DFT results

* Li$_9$Ni$_8$Al$_{19}$ (#162), nonmagnetic calculation: DFT (r2SCAN) density 3.79 g/cm³, cohesive energy 3.76 eV/atom, states at Fermi level 0.193 per eV per atom
* Rb3Zr2I7 (C2/c): DFT-PBEsol density 4.63 g/cm³, energy above competing phases 32 meV/atom
* Cs$_4$ZnSe$_3$ (#62): r²SCAN+rVV10 density 4.22 g/cm³, energy above competing phases 20 meV/atom, cohesive energy 2.87 eV/atom
* Hf$_4$AsN$_4$Te (#187): DFT (r2SCAN) density 10.25 g/cm³, cohesive energy 6.57 eV/atom, states at Fermi level 0.141 per eV per atom
* MgNiPt$_2$ (#139): DFT (r2SCAN) density 13.79 g/cm³, energy above competing phases 46 meV/atom, cohesive energy 4.93 eV/atom, states at Fermi level 0.63 per eV per atom
* YSc$_4$SbAs$_4$ (#87): DFT (r2SCAN) density 5.11 g/cm³, energy above competing phases 68 meV/atom, cohesive energy 4.91 eV/atom, states at Fermi level 0.11 per eV per atom
* MnCoP (#62): DFT (r2SCAN) density 7.10 g/cm³, energy above competing phases -103 meV/atom, cohesive energy 4.42 eV/atom, states at Fermi level 0.29 per eV per atom
* Ba$_2$Y$_2$Bi$_3$ (#166): r²SCAN+rVV10 density 6.30 g/cm³, energy above competing phases 141 meV/atom, cohesive energy 3.95 eV/atom, states at Fermi level 0.08 per eV per atom
* Na$_2$Ta$_7$Nb$_2$C$_9$ (#139): revTPSS density 10.34 g/cm³, states at Fermi level 0.29 per eV per atom
* LiGeO2F (P21/m): r²SCAN+rVV10 density 4.95 g/cm³, energy above competing phases 49 meV/atom, cohesive energy 4.83 eV/atom
* CsCl-type YPd: DFT (r2SCAN) density 7.58 g/cm³, energy above competing phases 34 meV/atom, cohesive energy 5.00 eV/atom, states at Fermi level 0.56 per eV per atom
* Y$_{12}$Ta$_2$WTcO$_{28}$ (#3): DFT (r2SCAN) density 6.17 g/cm³, energy above competing phases 13 meV/atom, cohesive energy 7.15 eV/atom
* Nd$_2$MgZnSb$_2$O$_2$ (#115): hybrid DFT (HSE06) density 6.34 g/cm³, energy above competing phases 94 meV/atom
* Ta$_3$S$_4$ (#164): r²SCAN+rVV10 density 9.41 g/cm³, energy above competing phases 63 meV/atom, cohesive energy 6.46 eV/atom, states at Fermi level 0.26 per eV per atom
* AgTe$_3$ (#229): r²SCAN+rVV10 density 7.27 g/cm³, energy above competing phases 11 meV/atom, cohesive energy 2.69 eV/atom, states at Fermi level 0.61 per eV per atom
* monoclinic InVO$_4$ (#12): r²SCAN+rVV10 density 4.64 g/cm³, energy above competing phases 26 meV/atom, cohesive energy 5.45 eV/atom [expt.: InVO4 (phase not stated): density 4.61 g/cm³ (crystalline phase)]
* LaBiO3 (R3c): DFT (r2SCAN) density 7.68 g/cm³, energy above competing phases 83 meV/atom, cohesive energy 5.40 eV/atom
* Hf$_8$Ge$_{15}$RuO$_{48}$ (#1): DFT (r2SCAN) density 5.59 g/cm³, energy above competing phases 107 meV/atom, cohesive energy 5.84 eV/atom
* Ca$_7$Cu$_8$NiO$_{16}$ (#38): r²SCAN+U density 4.93 g/cm³, energy above competing phases 56 meV/atom
* SrZr$_2$CN$_2$ (#164): DFT (r2SCAN) density 6.10 g/cm³, energy above competing phases 42 meV/atom, cohesive energy 6.41 eV/atom, states at Fermi level 0.07 per eV per atom
* Cs$_2$Ni$_2$C$_6$O$_{15}$ (#167): r²SCAN+U density 3.21 g/cm³
* Sr$_2$Mg$_2$ON$_2$ (#166): DFT (r2SCAN) density 4.20 g/cm³, energy above competing phases 0 meV/atom, cohesive energy 4.25 eV/atom
* Rb$_2$TeCl$_4$ (#139): r²SCAN+rVV10 density 3.17 g/cm³, energy above competing phases 47 meV/atom, cohesive energy 2.95 eV/atom
* Hf$_4$Te$_9$ (#164): r²SCAN+rVV10 density 7.64 g/cm³, cohesive energy 4.62 eV/atom, states at Fermi level 0.435 per eV per atom